DFT results

Task: estimate the DFT-PBEsol result for orthorhombic Na2ZnSnO4 (C2221) (using the Na2ZnGeO4 cell parameters).
Answer: nearest-neighbor distance averaged over all atoms 1.974 Å and mean distance between the tin site and the 4 closest atoms 1.946 Å

Task: estimate the DFT-PBEsol result for anatase-type ZrO2 (I41/amd) (+2% biaxial strain in the (001) plane, other dimensions held).
Answer: nearest-neighbor distance averaged over all atoms 2.104 Å, shortest Zr–neighbor distance in the first coordination shell 2.104 Å and longest Zr bond length in the first coordination shell 2.151 Å

Task: estimate the DFT-PBEsol result for a two-dimensional crystal of NbWS2Se2 (biaxial in-plane strain ε = +4.5%).
Answer: nearest-neighbor distance averaged over all atoms 2.479 Å, thickness d from the bottommost to the topmost atom 3.131 Å, shortest S–neighbor distance in the first coordination shell 2.420 Å and longest S bond length in the first coordination shell 2.505 Å

Task: estimate the DFT-r2SCAN result for orthorhombic SnSi2O6 (C222) (using the GeSi2O6 cell parameters).
Answer: nearest-neighbor distance averaged over all atoms 1.624 Å and mean distance between the tin site and the 4 closest atoms 1.910 Å

Task: estimate the rev-vdW-DF2 result for YGe2InTe5 (P3m1) (-3% biaxial strain in the (0001) plane, other dimensions held).
Answer: nearest-neighbor distance averaged over all atoms 2.913 Å, shortest Te–neighbor distance in the first coordination shell 2.838 Å and longest Te bond length in the first coordination shell 3.170 Å

Q: What does DFT-PBEsol give for HfZr2Ni3Al3 (Amm2) (+2.25% biaxial strain in the (001) plane, other dimensions held)?
A: The nearest-neighbor distance averaged over all atoms is 2.580 Å, the shortest Al–neighbor distance in the first coordination shell is 2.461 Å and the longest Al bond length in the first coordination shell is 3.043 Å.

Q: What does DFT-PBEsol give for trigonal CdSnP2 (P3m1) (under uniaxial strain of +1.5% in the [11-20] direction, other dimensions fixed)?
A: The nearest-neighbor distance averaged over all atoms is 2.511 Å, the shortest Cd–neighbor distance in the first coordination shell is 2.496 Å and the longest Cd bond length in the first coordination shell is 2.648 Å.

Q: What does DFT-PBEsol give for a sheet of Zr2WVSe8?
A: The nearest-neighbor distance averaged over all atoms is 2.554 Å, the thickness d from the bottommost to the topmost atom is 3.310 Å, the unit-cell parameter a is 6.063 Å, the cell length b is 7.010 Å and the mean distance between the vanadium site and the 6 closest atoms is 2.525 Å.

Q: What does DFT-PBEsol give for monoclinic YGaAl2O6 (Cm) (using the InGaAl2O6 cell parameters)?
A: The nearest-neighbor distance averaged over all atoms is 1.850 Å and the mean distance between the yttrium site and the 6 closest atoms is 2.193 Å.

Q: What does DFT-PBE give for 3C-SiC (F-43m) (ε_biax = +2.25% in the (110) plane, all other strains zero)?
A: The nearest-neighbor distance averaged over all atoms is 1.915 Å, the shortest C–neighbor distance in the first coordination shell is 1.915 Å and the longest C bond length in the first coordination shell is 1.935 Å.

Q: What does DFT-PBEsol give for rhombohedral ScAlO3 (R3c) (ε_biax = +1.6% in the (0001) plane, all other strains zero)?
A: The nearest-neighbor distance averaged over all atoms is 1.936 Å, the shortest O–neighbor distance in the first coordination shell is 1.900 Å and the longest O bond length in the first coordination shell is 2.199 Å.

Task: estimate the DFT-PBE result for Zn2SSe (R-3m) (on the lattice of Sn2SSe).
Answer: nearest-neighbor distance averaged over all atoms 2.952 Å and mean distance between the zinc site and the 6 closest atoms 2.977 Å

Task: estimate the DFT-PBEsol result for tetragonal Ba3Si4 (P42/mnm) (ε_biax = +1.5% in the (110) plane, all other strains zero).
Answer: nearest-neighbor distance averaged over all atoms 2.831 Å, shortest Si–neighbor distance in the first coordination shell 2.425 Å and longest Si bond length in the first coordination shell 2.437 Å

Task: estimate the DFT-PBE result for Al2TaNbO8 (Cm) (+1.5% biaxial strain in the (001) plane, other dimensions held).
Answer: nearest-neighbor distance averaged over all atoms 1.894 Å, shortest Al–neighbor distance in the first coordination shell 1.840 Å and longest Al bond length in the first coordination shell 2.014 Å

Q: What does PBE+D3(BJ) give for MoTaS4 (P-6m2) (on the lattice of MoReS4)?
A: The nearest-neighbor distance averaged over all atoms is 2.413 Å and the mean distance between the tantalum site and the 6 closest atoms is 2.433 Å.

Q: What does DFT-PBEsol give for monoclinic Co3Ni2Si10 (C2/m) (ε_biax = -4.5% in the (001) plane, all other strains zero)?
A: The nearest-neighbor distance averaged over all atoms is 2.219 Å, the shortest Co–neighbor distance in the first coordination shell is 2.210 Å and the longest Co bond length in the first coordination shell is 2.255 Å.

Q: What does DFT (LDA) give for a two-dimensional crystal of HfVS3Se (using the HfSnS3Se cell parameters)?
A: The nearest-neighbor distance averaged over all atoms is 2.403 Å, the thickness d from the bottommost to the topmost atom is 2.772 Å and the mean distance between the vanadium site and the 6 closest atoms is 2.453 Å.

Task: estimate the DFT-r2SCAN result for Cu2S (P43212) (+1% uniaxial strain along [110], other dimensions held).
Answer: nearest-neighbor distance averaged over all atoms 2.279 Å, shortest Cu–neighbor distance in the first coordination shell 2.278 Å and longest Cu bond length in the first coordination shell 2.741 Å

Task: estimate the DFT-PBEsol result for orthorhombic Al4P3As (Amm2) (using the Ga4P3As cell parameters).
Answer: nearest-neighbor distance averaged over all atoms 2.367 Å and mean distance between the aluminum site and the 4 closest atoms 2.379 Å

Q: What does PBE+D3(BJ) give for W2V2S3Se5 (Pm) (on the lattice of W2Mo2S3Se5)?
A: The nearest-neighbor distance averaged over all atoms is 2.414 Å and the mean distance between the vanadium site and the 6 closest atoms is 2.441 Å.

Q: What does DFT-PBEsol give for orthorhombic HfPtSi (Pnma) (ε_biax = +2% in the (001) plane, all other strains zero)?
A: The nearest-neighbor distance averaged over all atoms is 2.569 Å, the shortest Hf–neighbor distance in the first coordination shell is 2.748 Å and the longest Hf bond length in the first coordination shell is 3.497 Å.

Q: What does DFT-PBEsol give for orthorhombic NaSi2N3 (Cmc21) (under uniaxial strain of -2.4% in the [010] direction, other dimensions fixed)?
A: The nearest-neighbor distance averaged over all atoms is 1.814 Å, the shortest Si–neighbor distance in the first coordination shell is 1.677 Å and the longest Si bond length in the first coordination shell is 1.759 Å.

Task: estimate the DFT-PBE result for GeSi2 (P3m1) (on the lattice of SnSi2).
Answer: nearest-neighbor distance averaged over all atoms 2.524 Å and mean distance between the germanium site and the 4 closest atoms 2.554 Å

Task: estimate the DFT-PBE result for rhombohedral CdMn2ZnTe4 (R3m) (under uniaxial strain of +1.6% in the [11-20] direction, other dimensions fixed).
Answer: nearest-neighbor distance averaged over all atoms 2.744 Å, shortest Zn–neighbor distance in the first coordination shell 2.694 Å and longest Zn bond length in the first coordination shell 2.765 Å